Computed values

Task: estimate the r²SCAN ΔSCF on r²SCAN+rVV10 geometries result for a Si atom (bonded to 2 N and 2 C) of intact adsorbed SiMe2(NMe2)2 on clean (0001) surface of ruthenium (adsorbed at a surface density of 0.99 × 10¹⁴ per cm²) (remark: not checked against measurements).
Answer: initial-state part of the Si 2p3/2 shift (relative to Si bonded to 2 N and 2 C in gaseous SiMe2(NMe2)2, after adding the adsorbate-free surface's work function) 2.99 eV